DFT results

compound; space group; functional; ρ(300 K) for 8 nm × 8 nm wire from r2SCAN [μΩ-cm]
RaNbO3; Pm-3m, cubic; r2SCAN meta-GGA; 23.1